Computed values

1. Q³ α-cristobalite SiO2(101) surface (4.9 SiOH nm⁻²), band of the Si-O stretch of OH bonded to Hf and Si (mixed with the torsion of OH bonded to Si; 2 modes per cell) at the reacting site before the step Hf-O-H* + GaMe3 → Hf-O-GaMe2* + CH4 (earlier: HfCl4 binds at O-H and loses Cl as HCl, then H2O replaces the grafted group's Cl with OH, releasing HCl (three times)), 1.6 nm² cell: r²SCAN+rVV10 (remark: not checked against measurements) IR band intensity per simulation cell (electric field along the surface normal) 35 km/mol
2. otherwise H-covered Si(110), band of the Si-H stretch of SiH bonded to three Si (2 modes per cell) at the reacting site after the step SiH2Cl2(g) → SiH2Cl* + Cl* (at two bonded surface atoms (bare Si and bare Ge)), 1.3 nm² cell: rev-vdW-DF2 (remark: not checked against measurements; the product may have lower forms) IR band intensity per simulation cell (electric field along the surface normal) 9.9 km/mol
3. β-Si3N4(0001) with 6.0 NH2 and 6.0 NH per nm², band of the scissor of NH2 bonded to Si (one mode per cell) at the reacting site before the step N-H* + SiHCl3 → N-SiHCl2* + HCl, 1.5 nm² cell: r²SCAN+rVV10 (remark: not checked against measurements) IR band intensity per simulation cell (electric field along the surface normal) 30 km/mol
4. InGaZnO4 (amorphous, surface OH: 6.9 nm⁻²), band of the C-C stretch of CH3 bonded to C (mixed with the rock of CH3 bonded to C; antisymmetric N-C stretch of CH2 bonded to C and N; the higher in wavenumber of 2 such; one mode per cell) at the reacting site before the step O-H* + O-SiH2(NEt2)* → (O)2SiH2* + HNEt2 (earlier: SiH2(NEt2)2 binds at O-H and loses NEt2 as HNEt2), 1.2 nm² cell: r²SCAN+rVV10 (remark: not checked against measurements; one small patch, and a learned potential made the glass) IR band intensity per simulation cell (electric field along the surface normal) 2.0 km/mol